Compound	Symmetry	Case	Functional	Remark	Mean electron mass [electron masses]	expt.
LiGaS2	R3m	-	mBJ	-	0.46	-
ordered GaAs0.5P0.5	Cm	-	PBEsol	-	0.15	-
39R-SiC	-	under biaxial strain of +3% in the (0001) plane	GFN1-xTB (tight binding)	-	0.68	unstrained SiC (phase not stated): electron mass 0.6 m_e (mean value)
In3GaAlAs5	R3m	-	r2SCAN	-	0.04	-
ZrSn3S4Se4	P3m1	+2.4% biaxial strain in the (0001) plane	PBE+D3(BJ)	-	0.52	-
LaLuAl2O6	I-42m	under biaxial strain of +2% in the (001) plane	PBE	-	0.80	-
GeBi4Te7	P-3m1	-	r2SCAN	-	0.13	electron mass 0.27 m_e (conductivity mass, strongly degenerate n-type, reflectivity)
Pb2SSe	R3m	-	PBEsol	-	0.54	-
SnGe5N8	R-3m	+2% uniaxial strain along [1-100]	PBE	-	0.14	-
BaPbZr2O6	Pmm2	-1.5% biaxial strain in the (001) plane	vdW-DF	doubtful	0.68	-
BiSbS3	C2/m	on the lattice of BiSbSe3	rVV10	-	0.28	-
Cs2Ni3P2I2	Fmm2	under 1 GPa	PBEsol	-	0.74	-
Li2TaNbO6	R-3	-	PW91	-	0.60	-
ordered Hf0.4Zr0.6O2	I4/mmm	under biaxial strain of +2.25% in the (001) plane	PBE	-	0.88	-
cubic perovskite CsCdF3	Pm-3m	under biaxial strain of +2% in the (111) plane	LDA	-	0.38	-
InAlO3	P63/mmc	under 1.5 GPa	PBE+D3	-	0.26	-
In2GaAlS6	R3	-	PBE	-	0.11	-
SnSi5C6	P3m1	+0.75% biaxial strain in the (0001) plane	PBE+D3	-	0.41	-
ordered Sn0.5Si0.5O2	Cc	uniaxially strained by -1.5% along [100]	PBE	-	0.75	-
wurtzite BeS	P63mc	-	TPSS	-	0.41	-
PbZrO3	I4/m	-	PBEsol+U	-	0.41	-
CaCdSi2O6	C2/c	-	r2SCAN+rVV10	-	0.43	-
GeHf2O6	C222	under 2 GPa	PBE	-	0.61	-
ordered Ge1.5Si1.5N4	C2	uniaxially strained by -3% along [001]	PBEsol	-	0.41	-